Calculated properties

Within GGA-PBEsol, orthorhombic Mg2La3Cd (Amm2) is found to have a formation energy of -0.1 eV per atom.
rhombohedral CoPt3Se8 (R-3m) was studied in rVV10, where its formation energy equals -0.3 eV per atom.
Within mBEEF, triclinic Fe4As4Te3Se (P1) (remark: doubtful: it includes the strain energy of another functional's geometry) is found to have a formation energy of -0.3 eV per atom.
monoclinic NbW2S4Te2 (Cm) was studied in HSE (remark: doubtful: it includes the strain energy of another functional's geometry), where its formation energy equals -0.7 eV per atom.